model SiOCH: methylated a-SiO2, 2.8 Si-CH3 nm⁻², 1.4 OH nm⁻², H2 adsorbed on a full inhibitor layer of (dimethylamino)trimethylsilane (bound by SiMe3(NMe2) + H* → SiC3H9* + C2H7N; 0.7 per nm²), supercell area 1.45 nm², p_gas = 10 Pa by transition-state theory on optB88-vdW//r²SCAN+rVV10 (remark: r2SCAN+rVV10 missed its lab check on layers' densities and losses; one patch of a glass that a learned potential made; the slab may have a lower form) → log10 of the equilibrium fractional coverage by the intact molecule at 250 °C, ignoring reactions -6.4